optB88-vdW run on monoclinic Ba3Cu2P4 (C2/m) (remark: doubtful) finished: density of states within about 0.2 eV of the Fermi level = 0.393 states/eV per atom
DFT-PBEsol run on cubic Ba2NiO6Re (Fm-3m), keeping the Ba2UNiO6 lattice finished: density of states within about 0.2 eV of the Fermi level = 0.765 states/eV per atom, spin polarisation near the Fermi level = -9.31 %, elastic constant C11 = 34.65 GPa, elastic constant C12 = 91.94 GPa, elastic constant C44 = 56.18 GPa, largest spin moment on one atom = 1.271 μB [lab value: unstrained Ba2NiO6Re (six-layer hexagonal, P3m1): ordered moment = 1.6 μB (for Ni, along c, neutron powder diffraction)]
AM05 run on hexagonal Al3Cu2NiSc3 (P-62m) finished: density of states within about 0.2 eV of the Fermi level = 0.573 states/eV per atom
DFT-r2SCAN run on hexagonal Ir3Pt3W2 (P-6m2), keeping the W2Ir3Co3 lattice finished: density of states within about 0.2 eV of the Fermi level = 0.707 states/eV per atom
DFT (LDA) run on orthorhombic C3Hf3MoN (Amm2) finished: density of states within about 0.2 eV of the Fermi level = 0.344 states/eV per atom
DFT (LDA) run on rhombohedral Cu3NiPdSc (R3m), +0.5% isotropic strain within the (0001) plane finished: density of states within about 0.2 eV of the Fermi level = 0.426 states/eV per atom
TASK run on tetragonal Hf3Te2 (I4/mmm), +1.2% isotropic strain within the (001) plane finished: density of states within about 0.2 eV of the Fermi level = 0.366 states/eV per atom
DFT-PBEsol run on Ti4InCN2 (P-6m2) finished: density of states within about 0.2 eV of the Fermi level = 0.446 states/eV per atom
vdW-DF-C09 run on cubic IrMo3N (Pm-3m), keeping the Cr3IrN lattice finished: density of states within about 0.2 eV of the Fermi level = 0.661 states/eV per atom
TPSS run on cubic Ir2Si (Fm-3m) finished: density of states within about 0.2 eV of the Fermi level = 0.827 states/eV per atom, mean Fermi velocity = 6.476 10⁵ m/s
DFT-HSE06 run on Mg2Y6N (Fm-3m), -0.8% biaxial strain in the (001) plane finished: density of states within about 0.2 eV of the Fermi level = 0.539 states/eV per atom, energy relative to the unstrained cell = 1.077 meV/atom, mean in-plane stress, positive in tension = -0.821 GPa
DFT-PBEsol run on L12 AlFe3 (Pm-3m) finished: density of states within about 0.2 eV of the Fermi level = 0.609 states/eV per atom, mean Fermi velocity = 2.751 10⁵ m/s, spin polarisation near the Fermi level = -14.46 %, shear modulus (Hill average) = 55.23 GPa, Young's modulus (Hill average) = 150.3 GPa, elastic constant C11 = 193.6 GPa [lab value: AlFe3 (Fm-3m): Young's modulus = 140 GPa]
DFT-PBEsol run on cubic STiZr3 (Pm-3m) finished: density of states within about 0.2 eV of the Fermi level = 0.965 states/eV per atom
DFT-PBEsol run on rhombohedral CoFe4In2 (R-3m) finished: density of states within about 0.2 eV of the Fermi level = 0.656 states/eV per atom, spin polarisation near the Fermi level = -18.96 %, largest spin moment on one atom = 2.429 μB
DFT-r2SCAN run on tetragonal CdPt2Sc (P4/mmm) finished: density of states within about 0.2 eV of the Fermi level = 0.269 states/eV per atom, mean Fermi velocity = 7.864 10⁵ m/s, shear modulus (Hill average) = 50.03 GPa, Young's modulus (Hill average) = 135.3 GPa, elastic constant C11 = 186.8 GPa, elastic constant C12 = 158.0 GPa
HISS run on hexagonal IrSiZr (P-62m) finished: density of states within about 0.2 eV of the Fermi level = 0.305 states/eV per atom
LDA (VWN) run on Co5Ge2Si3 (P2/m) finished: density of states within about 0.2 eV of the Fermi level = 0.726 states/eV per atom, spin polarisation near the Fermi level = -11.04 %, largest spin moment on one atom = 0.362 μB
SG4 run on CuO2F (C2221) finished: density of states within about 0.2 eV of the Fermi level = 0.140 states/eV per atom
DFT-PBEsol run on HfTi2Se6 (C2/m) finished: density of states within about 0.2 eV of the Fermi level = 0.491 states/eV per atom
optB88-vdW run on tetragonal Al2CoPt3 (P4mm) finished: density of states within about 0.2 eV of the Fermi level = 0.679 states/eV per atom
DFT-PBEsol run on cubic Co2HfSn (Fm-3m), keeping the TiCo2Sn lattice (remark: doubtful) finished: density of states within about 0.2 eV of the Fermi level = 0.677 states/eV per atom
rSCAN run on tetragonal Pt5W (P4/mmm), at 4 gigapascals finished: density of states within about 0.2 eV of the Fermi level = 1.133 states/eV per atom
r2SCAN-L run on L21 Fe2GaTi finished: density of states within about 0.2 eV of the Fermi level = 0.828 states/eV per atom, mean Fermi velocity = 1.935 10⁵ m/s, spin polarisation near the Fermi level = -84.91 %, largest spin moment on one atom = 0.651 μB
DFT-r2SCAN run on tetragonal CrNi6Sn (P4/mmm), [001] axis strained uniaxially by +2% finished: density of states within about 0.2 eV of the Fermi level = 0.981 states/eV per atom, spin polarisation near the Fermi level = 51.03 %, largest spin moment on one atom = 2.642 μB, energy relative to the unstrained cell = 1.947 meV/atom, uniaxial stress, positive in tension = 2.828 GPa
DFT (LDA) run on L10 AuCu (P4/mmm), -3% biaxial strain in the (100) plane finished: density of states within about 0.2 eV of the Fermi level = 0.277 states/eV per atom, mean Fermi velocity = 11.37 10⁵ m/s
SCAN+rVV10 run on orthorhombic SiTi (Cmmm) finished: density of states within about 0.2 eV of the Fermi level = 0.548 states/eV per atom, mean Fermi velocity = 4.465 10⁵ m/s
DFT-HSE06 run on tetragonal Ag5AlZn4 (P4/mmm) finished: density of states within about 0.2 eV of the Fermi level = 0.209 states/eV per atom
DFT-r2SCAN run on tetragonal Al3Co4W (I4/mmm) finished: density of states within about 0.2 eV of the Fermi level = 0.280 states/eV per atom, spin polarisation near the Fermi level = 82.56 %, largest spin moment on one atom = 0.913 μB
r2SCAN+rVV10 run on trigonal STe3WZr (P3m1) (remark: doubtful) finished: density of states within about 0.2 eV of the Fermi level = 0.332 states/eV per atom
r2SCAN+rVV10 run on rhombohedral Se2Ta (R-3m), -1.6% isotropic strain within the (0001) plane finished: density of states within about 0.2 eV of the Fermi level = 0.491 states/eV per atom, mean Fermi velocity = 5.438 10⁵ m/s
HSE12s run on Fe5Pt4Ni (P4/mmm) finished: density of states within about 0.2 eV of the Fermi level = 0.400 states/eV per atom, spin polarisation near the Fermi level = -47.65 %, largest spin moment on one atom = 3.554 μB
v2-sregTM run on monoclinic Te3Ti (P2_1/m) finished: density of states within about 0.2 eV of the Fermi level = 0.342 states/eV per atom